reaction NiO(EtCp)* → Ni(EtCp)* + O* on Ni(111)
functional: rev-vdW-DF2
d(Ni–O) at the transition state for the bond being cleaved: 2.38 angstrom
abs(ν_imag) at the TS, rigid slab: 80 cm-1
net Bader charge of the adsorbate at the transition state: -0.58 e
zero-point energy correction to the forward activation energy: -0.01 eV